r2SCAN+rVV10 gives MoF6 adsorbed on a full inhibitor layer of butanal (bound by butanal → C4H7O* + ½ H2; 4.0 per nm²), less one molecule per cell, on bare W(110) (1.48 nm² cell) a shortest F–W distance between the molecule and the surface (F in the molecule, W in the surface) of 1.98 Å, a z-position of the precursor Mo relative to the top heavy atom of the undisturbed layer of -1.4 Å and a net Bader charge of the adsorbed molecule of -1.48 e.
transition-state theory on rev-vdW-DF2//r2SCAN+rVV10 gives bis(1-dimethylamino-2-propoxo)copper adsorbed on clean Ru(0001) surface (surface cell area 1.57 nm²) (remark: this method missed its lab check on desorption; the adsorbed molecule has a nearly broken bond) an Arrhenius activation energy Ea,des for desorption of the intact molecule, T = 250 °C of 4.04 eV, a base-10 logarithm of the rate constant for desorption of the intact molecule in s⁻¹ at 150 °C of -28.9, a base-10 logarithm of the rate constant for desorption of the intact molecule in s⁻¹ at 250 °C of -19.7, a base-10 logarithm of the rate constant for desorption of the intact molecule in s⁻¹ at 350 °C of -13.4 and a base-10 logarithm of the rate constant for desorption of the intact molecule in s⁻¹ at 450 °C of -8.9.
transition-state theory on r2SCAN+rVV10 predicts that bis(N,N'-diisopropylacetamidinato)manganese adsorbed on a-SiO2 slab with 4.1 surface OH per nm² (in-plane cell area 1.45 nm², pressure of the gas 10 Pa) (remark: not checked against measurements; one patch of a glass that a learned potential made; the slab has a lower form) has a log10 of the fractional coverage of physisorbed or chemisorbed intact molecules in equilibrium with the gas at 250 °C, not counting reactions of -0.5.
transition-state theory on ωB97M-V//r2SCAN+rVV10 predicts that the reaction O-H* + Ru(EtCp)2 → O-Ru(EtCp)* + EtCpH (Ru(EtCp)2 = bis(ethylcyclopentadienyl)ruthenium) at a full inhibitor layer of (dimethylamino)trimethylsilane (bound by SiMe3(NMe2) + H* → SiC3H9* + C2H7N; 3.1 per nm²), less one molecule per cell, on (-111) facet of monoclinic HfO2 bearing 2.3 terminal and 2.3 bridging hydroxyl (OH) groups per square nanometer (in-plane cell area 1.31 nm², pressure of the gas 10 Pa) (remark: not checked against measurements; the reference layer relaxed to a lower form; with estimated vibrations) has a log₁₀ of the net reaction rate per surface site (s⁻¹) at 150 °C, side reactions ignored of -21.1, a log₁₀ of the net reaction rate per surface site (s⁻¹) at 250 °C, side reactions ignored of -17.3 and a log₁₀ of the net reaction rate per surface site (s⁻¹) at 350 °C, side reactions ignored of -14.7.
optB88-vdW//r2SCAN+rVV10 predicts that (cyclopentadienyl)tris(dimethylamido)hafnium adsorbed on TiN(111), with a full layer of F in the places of the next N (0.93 nm² cell) (remark: not checked against measurements) has an E_ads of the molecule (negative = bound) of -0.93 eV.